DFT results

non-crystalline HfO2 with 6.7 surface OH groups per square nanometer, Hf(NO3)4 adsorbed on a full inhibitor layer of (dimethylamino)trimethylsilane (bound by SiMe3(NMe2) + H* → SiC3H9* + C2H7N; 2.5 per nm²), 1.19 nm² supercell / transition-state theory on r²SCAN+rVV10 (remark: not checked against measurements; it binds more strongly between the inhibitors; one patch of a glass that a learned potential made; rates may be too high at low temperature; with estimated vibrations) / Arrhenius Ea for molecular desorption at 250 °C: 0.56 eV / log10 of the prefactor of molecular desorption in s⁻¹ at 250 °C: 17.7 / 150 °C rate constant for desorption as the intact molecule, as log10(k/s⁻¹): 11.0 / 250 °C rate constant for desorption as the intact molecule, as log10(k/s⁻¹): 12.3 / 350 °C rate constant for desorption as the intact molecule, as log10(k/s⁻¹): 13.1
alpha-cristobalite SiO2(101) with 4.9 surface hydroxyls per nm² present as single silanols, bis(cyclopentadienyl)ruthenium adsorbed, 1.63 nm² supercell / transition-state theory on rev-vdW-DF2//r²SCAN+rVV10 (remark: not checked against measurements) / Arrhenius Ea for molecular desorption at 250 °C: 0.57 eV / 150 °C rate constant for desorption as the intact molecule, as log10(k/s⁻¹): 9.7 / 250 °C rate constant for desorption as the intact molecule, as log10(k/s⁻¹): 11.1 / 350 °C rate constant for desorption as the intact molecule, as log10(k/s⁻¹): 11.9 / 450 °C rate constant for desorption as the intact molecule, as log10(k/s⁻¹): 12.5
bare tungsten(110), HfCl4 adsorbed on a full inhibitor layer of benzoic acid (bound by PhCOOH → C7H5O2* + ½ H2; 2.0 per nm²), 1.48 nm² supercell / transition-state theory on r²SCAN+rVV10 (remark: not checked against measurements; the inhibitors move aside, over an unknown barrier; with estimated vibrations) / Arrhenius Ea for molecular desorption at 250 °C: 0.77 eV / log10 of the prefactor of molecular desorption in s⁻¹ at 250 °C: 18.3 / 150 °C rate constant for desorption as the intact molecule, as log10(k/s⁻¹): 9.1 / 250 °C rate constant for desorption as the intact molecule, as log10(k/s⁻¹): 10.9 / 350 °C rate constant for desorption as the intact molecule, as log10(k/s⁻¹): 12.1
bare ruthenium(0001), bis(cyclopentadienyl)dimethylhafnium adsorbed on a full inhibitor layer of butanal (bound by butanal → C4H7O* + ½ H2; 3.8 per nm²), less one molecule per cell,, 1.57 nm² supercell / transition-state theory on optB88-vdW//r²SCAN+rVV10 (remark: not checked against measurements; the inhibitors move aside, over an unknown barrier; with estimated vibrations) / Arrhenius Ea for molecular desorption at 250 °C: 0.96 eV / 150 °C rate constant for desorption as the intact molecule, as log10(k/s⁻¹): 6.4 / 250 °C rate constant for desorption as the intact molecule, as log10(k/s⁻¹): 8.6 / 350 °C rate constant for desorption as the intact molecule, as log10(k/s⁻¹): 10.0
TiN(111), with a full layer of O in the places of the next N, and H on one O in three, carrying the product of O-H* + RuCpEt(CO)2 → O-RuEt(CO)2* + CpH, H2 adsorbed, 0.93 nm² cell / transition-state theory on rev-vdW-DF2//r²SCAN+rVV10 (remark: not checked against measurements; the precursor's own reaction is doubtful) / Arrhenius Ea for molecular desorption at 250 °C: 0.01 eV / 150 °C rate constant for desorption as the intact molecule, as log10(k/s⁻¹): 12.9 / 250 °C rate constant for desorption as the intact molecule, as log10(k/s⁻¹): 12.9 / 350 °C rate constant for desorption as the intact molecule, as log10(k/s⁻¹): 12.9 / 450 °C rate constant for desorption as the intact molecule, as log10(k/s⁻¹): 12.9